compound; symmetry; system; method; calculated band gap [eV]; experiment
MoLi₂Te₄; I-42m, no. 121; at 4 GPa; TM; 0.00; -
NiPS₃; C2/m, no. 12; -; LDA; 0.26; optical gap = 1.6 eV (monoclinic)
Cu2InAlO4; P2/m; at 1.5 GPa; HSE06; 2.56; -
MoS₃; Pnma, no. 62; -1.2% biaxial strain in the (001) plane; B3LYP; 1.86; -
Al₅H₉; I4mm, no. 107; -; rev-vdW-DF2; 2.15; -
AuCuRb₂Cl₂Br₄; I4/mmm, no. 139; at 1 GPa; PBE0; 1.60; -
ScBiO₃; R3m, no. 160; -; LDA; 0.99; -
PtCo₄Fe; P6/mmm, no. 191; +1.5% shear strain between [0001] and [11-20]; r²SCAN; 0.00; -